{"formula": "SiH₄ on the clean Ti-terminated TiN(111) surface", "case": "coverage 1.08 per nm², reacted: split into SiH2 (on Ti) and 2 × H (on Ti), 2 Si-H bonds opened", "xc": "rev-vdW-DF2", "remark": "the same calculation in r2SCAN+rVV10 missed its lab check; may include a change of the slab's magnetic state", "reactive adsorption energy relative to the gas-phase molecule (negative = exothermic) [eV]": -4.59}
{"formula": "CH₂ on Si(100)-(2×1) with each dimer atom capped by a single H", "case": "coverage 0.85 per nm², reacted: CH3 (with H from the surface, on Si)", "xc": "HSE06-D3//r2SCAN+rVV10", "remark": "not checked against measurements; other products may be lower", "reactive adsorption energy relative to the gas-phase molecule (negative = exothermic) [eV]": -4.98}
{"formula": "HfI₄ on am-SiO₂ with a surface Si-CH₃ concentration of 4.1×10¹⁴ cm⁻²", "case": "coverage 0.69 per nm², reacted: split into HfI3 (on O) and I (on Si), 1 Hf-I bond opened", "xc": "ωB97M-V//r2SCAN+rVV10", "remark": "not checked against measurements; one small patch, and a learned potential made the glass; other products may be lower", "reactive adsorption energy relative to the gas-phase molecule (negative = exothermic) [eV]": -1.35}
{"formula": "benzotriazole adsorbed on hydroxylated monoclinic ZrO2(-111), with 4.5 bridging OH per nm²", "case": "coverage 0.75 per nm², reacted: split into C6H4N3 (on Zr) and H (on O), 1 N-H bond opened", "xc": "RPBE-D3//r2SCAN+rVV10", "remark": "not checked against measurements; other products may be lower", "reactive adsorption energy relative to the gas-phase molecule (negative = exothermic) [eV]": -1.79}
{"formula": "Ta(NtBu)(NEt2)3 adsorbed on hydroxylated monoclinic HfO2(-111), with 2.3 terminal OH and 2.3 bridging OH per nm²", "case": "coverage 0.57 per nm², reacted: TaC16H40N4 (with H from the surface, on O)", "xc": "ωB97M-V//r2SCAN+rVV10", "remark": "not checked against measurements; other products may be lower", "reactive adsorption energy relative to the gas-phase molecule (negative = exothermic) [eV]": -1.90}
{"formula": "InMe3 adsorbed on Si0.5Ge0.5(100)-(2×1), with one Cl on each dimer atom", "case": "coverage 0.82 per nm², reacted: split into InCH3Cl (with Cl from the surface, on Si) and C2H6 (unbound), 2 In-C bonds opened and 1 C-C bond formed", "xc": "r2SCAN+rVV10", "remark": "not checked against measurements; one random arrangement of the alloy; other products may be lower", "reactive adsorption energy relative to the gas-phase molecule (negative = exothermic) [eV]": -1.83}
{"formula": "NH₃ adsorbate on a hydroxylated TiO₂(001) anatase surface with a terminal OH coverage of 4.7 per nm²", "case": "coverage 0.78 per nm², reacted: NH4 (with H from the surface, unbound)", "xc": "RPBE-D3//r2SCAN+rVV10", "remark": "not checked against measurements; the real surface's reconstruction is left out; other products may be lower", "reactive adsorption energy relative to the gas-phase molecule (negative = exothermic) [eV]": -0.87}
{"formula": "HCl over Mo(110) half covered by a (2×1) O adlayer in threefold hollows", "case": "coverage 0.89 per nm², reacted: split into Cl (on Mo) and H (on Mo), 1 Cl-H bond opened", "xc": "vdW-DF2", "remark": "not checked against measurements; other products may be lower", "reactive adsorption energy relative to the gas-phase molecule (negative = exothermic) [eV]": -1.41}
{"formula": "SiCl₄ adsorbed on GaN(101̄0) with one NH₂ on each top Ga and one H on each top N", "case": "coverage 1.01 per nm², reacted: split into SiNH2Cl3 (with NH2 from the surface, unbound) and Cl (on Ga), 1 Si-Cl bond opened", "xc": "r2SCAN+rVV10", "remark": "not checked against measurements; other products may be lower", "reactive adsorption energy relative to the gas-phase molecule (negative = exothermic) [eV]": -1.53}
{"formula": "Hf(NMe2)4 adsorbed on hydroxylated wurtzite ZnO(10-10), with 3.0 terminal OH, 3.0 bridging OH and 3.0 H2O per nm²", "case": "coverage 0.75 per nm², reacted: HfC8H25N4 (with H from the surface, on O)", "xc": "r2SCAN+rVV10", "remark": "not checked against measurements; other products may be lower", "reactive adsorption energy relative to the gas-phase molecule (negative = exothermic) [eV]": -2.48}
{"formula": "pyridine adsorbed on Ir(111), with a quarter layer of O in fcc hollows (2×2)", "case": "coverage 0.98 per nm², reacted: split into C5H4N (on Ir and O) and H (on Ir), 1 C-H bond opened", "xc": "vdW-DF2", "remark": "not checked against measurements; other products may be lower", "reactive adsorption energy relative to the gas-phase molecule (negative = exothermic) [eV]": -1.26}
{"formula": "HCHO on H-covered Ru(0001) (θ_H = 1 ML, fcc hollows)", "case": "coverage 0.99 per nm², reacted: CH3O (with H from the surface, on Ru)", "xc": "r2SCAN+rVV10", "remark": "not checked against measurements; other products may be lower", "reactive adsorption energy relative to the gas-phase molecule (negative = exothermic) [eV]": -1.29}
{"formula": "RuCp2 adsorbed on bare RuAl(110)", "case": "coverage 1.00 per nm², reacted: split into RuC10H9 (on Al and Ru) and H (on Ru), 2 Ru-C and 1 C-H bonds opened", "xc": "rev-vdW-DF2", "remark": "the same calculation in r2SCAN+rVV10 missed its lab check; other products may be lower", "reactive adsorption energy relative to the gas-phase molecule (negative = exothermic) [eV]": -2.16}
{"formula": "HCl adsorbed on bare ZrN(100)", "case": "coverage 0.73 per nm², reacted: split into Cl (on Zr) and H (on Zr), 1 Cl-H bond opened", "xc": "rev-vdW-DF2", "remark": "the same calculation in r2SCAN+rVV10 missed its lab check; the program warned about an electronic state", "reactive adsorption energy relative to the gas-phase molecule (negative = exothermic) [eV]": -2.37}
{"formula": "AlCl₃(ads) on bare β-phase Ga₂O₃(010)", "case": "coverage 0.73 per nm², reacted: split into AlCl2 (on Ga and O) and Cl (on Ga), 1 Al-Cl bond opened", "xc": "r2SCAN+rVV10", "remark": "not checked against measurements; counts from the monomer, though the vapour can be largely dimers; the surface is metastable, as it has a lower form; other products may be lower", "reactive adsorption energy relative to the gas-phase molecule (negative = exothermic) [eV]": -4.70}
{"formula": "atomic O adsorbed on fluorinated α-Al2O3(0001), with 15.3 bridging F per nm²", "case": "coverage 0.73 per nm², reacted: OF (with F from the surface, on Al)", "xc": "rev-vdW-DF2//r2SCAN+rVV10", "remark": "not checked against measurements; other products may be lower", "reactive adsorption energy relative to the gas-phase molecule (negative = exothermic) [eV]": -0.63}
{"formula": "SiH(NMe2)3 adsorbed on bare bixbyite Y2O3(111)", "case": "coverage 0.52 per nm², reacted: split into SiC6H18N3 (on O and Y) and H (on Y), 1 Si-H bond opened", "xc": "HSE06-D3//r2SCAN+rVV10", "remark": "not checked against measurements; other products may be lower", "reactive adsorption energy relative to the gas-phase molecule (negative = exothermic) [eV]": -2.78}
{"formula": "Si2Cl6 adsorbed on hydroxylated hexagonal La2O3(0001), with 10.0 OH per nm²", "case": "coverage 0.83 per nm², reacted: split into Si2Cl5 (on O) and Cl (on La), 1 Si-Cl bond opened", "xc": "HSE06-D3//r2SCAN+rVV10", "remark": "not checked against measurements; one of several forms of this termination; the surface is metastable, as it has a lower form; other products may be lower", "reactive adsorption energy relative to the gas-phase molecule (negative = exothermic) [eV]": -3.68}
{"formula": "WF6 adsorbed on hydroxylated bixbyite In2O3(111), with 3.4 bridging OH per nm²", "case": "coverage 0.56 per nm², reacted: split into WF5 (on O) and F (on In), 1 W-F bond opened", "xc": "RPBE-D3//r2SCAN+rVV10", "remark": "not checked against measurements; other products may be lower", "reactive adsorption energy relative to the gas-phase molecule (negative = exothermic) [eV]": -2.01}
{"formula": "XeF2 adsorbed on bare rutile SnO2(110)", "case": "coverage 0.78 per nm², reacted: split into XeF (on O) and F (on Sn), 1 Xe-F bond opened", "xc": "HSE06-D3//r2SCAN+rVV10", "remark": "not checked against measurements; depends on the slab's thickness; other products may be lower", "reactive adsorption energy relative to the gas-phase molecule (negative = exothermic) [eV]": -2.22}
{"formula": "SiH2Cl2 adsorbed on bare Rh(111)", "case": "coverage 1.01 per nm², reacted: split into SiCl2 (on Rh) and 2 × H (on Rh), 2 Si-H bonds opened", "xc": "vdW-DF2", "remark": "the same calculation in r2SCAN+rVV10 missed its lab check", "reactive adsorption energy relative to the gas-phase molecule (negative = exothermic) [eV]": -1.74}
{"formula": "SiH₄ on a distorted clean cubic TaN(100) surface", "case": "coverage 0.65 per nm², reacted: split into SiH2 (on N and Ta) and 2 × H (on Ta), 2 Si-H bonds opened", "xc": "vdW-DF2", "remark": "the same calculation in r2SCAN+rVV10 missed its lab check; the clean slab has a lower form in this method; the thin slab distorts; the surface is metastable, as it has a lower form; other products may be lower", "reactive adsorption energy relative to the gas-phase molecule (negative = exothermic) [eV]": -0.81}
{"formula": "atomic O adsorbed on 4H-SiC(0001), with one OH on each top Si atom", "case": "coverage 1.02 per nm², reacted: O2H (with OH from the surface, on Si)", "xc": "ωB97M-V//r2SCAN+rVV10", "remark": "not checked against measurements; an idealized termination; other products may be lower", "reactive adsorption energy relative to the gas-phase molecule (negative = exothermic) [eV]": -1.37}
{"formula": "PhSH adsorbed on bare W(110)", "case": "coverage 0.88 per nm², reacted: split into C6H5S (on W) and H (on W), 1 S-H bond opened", "xc": "r2SCAN+rVV10", "remark": "this method missed its lab check; other products may be lower", "reactive adsorption energy relative to the gas-phase molecule (negative = exothermic) [eV]": -5.91}
{"formula": "Si₂H₆/Ge(100) adsorption system, bare p(2×2) substrate with buckled dimers", "case": "coverage 0.78 per nm², reacted: split into 2 × SiH3 (on Ge), 1 Si-Si bond opened", "xc": "ωB97M-V//r2SCAN+rVV10", "remark": "the same calculation in r2SCAN+rVV10 missed its lab check; other products may be lower", "reactive adsorption energy relative to the gas-phase molecule (negative = exothermic) [eV]": -2.11}
{"formula": "PH₃ on the bare (001) surface of TiSi₂ in the C54 structure", "case": "coverage 0.64 per nm², reacted: split into PH2 (on Si and Ti) and H (on Si and Ti), 1 P-H bond opened", "xc": "RPBE", "remark": "not checked against measurements; the thin slab distorts; the surface is metastable, as it has a lower form; other products may be lower", "reactive adsorption energy relative to the gas-phase molecule (negative = exothermic) [eV]": -0.82}
{"formula": "SiCl₄ adsorbate on non-crystalline Ta₂O₅ with an areal density of 4.7 OH groups per nm²", "case": "coverage 0.79 per nm², reacted: split into SiCl3 (on O) and Cl (unbound), 1 Si-Cl bond opened", "xc": "ωB97M-V//r2SCAN+rVV10", "remark": "not checked against measurements; one small patch, and a learned potential made the glass; the surface is metastable, as it has a lower form; other products may be lower", "reactive adsorption energy relative to the gas-phase molecule (negative = exothermic) [eV]": -1.70}
{"formula": "adsorbed Ge₂H₆ on bare Cu(111)", "case": "coverage 1.14 per nm², reacted: split into Ge2H5 (on Cu) and H (on Cu), 1 Ge-H bond opened", "xc": "RPBE", "remark": "the same calculation in r2SCAN+rVV10 missed its lab check; other products may be lower", "reactive adsorption energy relative to the gas-phase molecule (negative = exothermic) [eV]": -0.32}